Calculated properties

Q: What does r2SCAN give for Sr$_3$RhTi$_2$O$_9$ (P-3m1, no. 164)?
A: The L* is 52, the CIE a* is 5, the b* is -10 and the C* value in CIELAB color space is 12.

Task: estimate the r2SCAN result for CoRu$_3$ (P-6m2, no. 187).
Answer: L* 88, CIE a* 0.00, b* 1 and C* value in CIELAB color space 1